When interstitial F in Zr3Ge in P42/n is calculated with r²SCAN, the binding energy for single-F insertion is 4.03 eV, the volume change on inserting one F atom is 7.8 Å^3 and the ΔM_tot of the cell on adding one F atom is 0.39 Bohr magnetons.

We ran r²SCAN on interstitial F in gamma-Ni31Si12 (remark: with the framework broken) and found that its binding energy for single-F insertion is -0.05 eV.

We ran r²SCAN on interstitial F in calcio-olivine (Ca2SiO4) (remark: may include the filling of a band) and found that its binding energy for single-F insertion is 1.33 eV.

When interstitial F in Hf5Ge4 in Pnma is calculated with r²SCAN, the binding energy for single-F insertion is 2.55 eV, the volume change on inserting one F atom is 8.3 Å^3 and the ΔM_tot of the cell on adding one F atom is 0.00 Bohr magnetons.